compound, symmetry, case, method, remark, result, expt.
MgSeO, P2₁3, -, PBEsol, -, harmonic mean of the directional hole effective masses 1.198 m_0; G_Hill 44.06 GPa; VRH-averaged elastic modulus E 112.7 GPa; maximum zone-centre phonon frequency ω_max of the modelled cell 536.4 1/cm; Poisson's ratio (Voigt–Reuss–Hill average) 0.279; polycrystalline longitudinal sound velocity 5.653 km s⁻¹, -
Al₄TiSc, F4̄3m, -, PBEsol, -, electronic density of states near the Fermi level (within about 0.2 eV) 0.489 states/eV per atom; G_Hill 87.25 GPa; VRH-averaged elastic modulus E 204.7 GPa; stiffness matrix element C11 228.1 GPa; stiffness matrix element C12 42.30 GPa; stiffness matrix element C44 83.68 GPa, -
CaRbCsBrI₃, Imm2, -, PET-MAD-S 1.6 (machine-learned potential), without LO-TO splitting, top zone-centre optical mode 217 1/cm, -
InZnTiHf, P4mm, -, HSE03, without LO-TO splitting, top zone-centre optical mode 219 1/cm, -
Au₂RbCs₃P₂, Pm, -, PBEsol, -, formation enthalpy -0.46 eV atom⁻¹, -
PtZrSSe₃, P3m1, -, r2SCAN+D3(BJ), -, atomic volume 22.9 Å^3/atom, -
zircon-type calcium chromate, -, at 2.5 GPa, PBEsol, -, stiffness matrix element C33 206.3 GPa; stiffness matrix element C44 33.57 GPa; Poisson's ratio (Voigt–Reuss–Hill average) 0.355; polycrystalline longitudinal sound velocity 6.327 km s⁻¹; transverse wave speed c_T in a polycrystalline solid 2.997 km s⁻¹; θ_D from the mean sound velocity 425.4 K, -
ScSb₃Se₄S₂, Pm, -, r2SCAN-L, doubtful: it includes the strain energy of another functional's geometry, formation enthalpy -0.69 eV atom⁻¹, -
MoLa₆O₁₂, R3̄, -0.75% biaxial strain in the (10-10) plane, PBEsol, -, elastic strain energy 1.141 meV atom⁻¹; ⟨σ_∥⟩ (tension positive) -1.577 GPa, -
montroydite (mercuric oxide), Pnma, -1% biaxial strain in the (001) plane, HSE06+D3, -, calculated VBM–CBM gap 2.60 eV, unstrained HgO (Pnma): band gap 2.19 eV (photoconductivity)
SnCaS₂, P4/mmm, -, optB88-vdW, -, lowest Γ-point phonon frequency excluding acoustic modes (imaginary reported as negative) 65.12 1/cm, -
Sr₃Ca₂BaF₆, C2/m, -, r2SCAN, -, formation enthalpy -3.01 eV atom⁻¹, -